Tl4Sb4TeS7 (P1) | G0W0 with spin-orbit coupling | computed energy gap 0.90 eV